Calculated properties

DFT (PBE) predicts that Co3 Ge2(11-20) surface (P-6m2, hexagonal) (3.9 Å slab) has an electron work function of 4.59 eV.

DFT (r2SCAN) gives hcp Sr(10-10) surface (7.2 Å slab) an electron work function of 2.56 eV. Experiment gives Sr (Fm-3m) a work function of 2.74 eV (approximate, photoelectric threshold).